{"formula": "tetragonal ordered Al0.4Ga0.6P(100) surface", "sg": "I-4m2", "case": "d_slab = 5.8 Å", "xc": "DFT-LDA", "ionization potential (IP) [eV]": 5.67}
{"formula": "MgZn4O5", "sg": "R3m", "case": "neutral O vacancy (site 1 of 5), 30-atom cell, from the pure elements", "xc": "MACE-MPA-0 (machine-learned potential)", "formation energy E_f [eV]": 5.85}
{"formula": "trigonal MgCdZn2S4(11-20) surface", "sg": "P3m1", "case": "d_slab = 6.0 Å", "xc": "DFT (PBE)", "mean nearest-neighbour distance [Å]": 2.341, "film thickness measured between the outermost atomic centers [Å]": 4.434, "shortest interatomic distance [Å]": 2.265}
{"formula": "cubic NiCu2Al", "sg": "F-43m", "case": "neutral nickel vacancy, 32-atom cell, chemical potentials of the pure elements", "xc": "SevenNet-l3i5 (machine-learned potential)", "formation energy E_f [eV]": 0.82}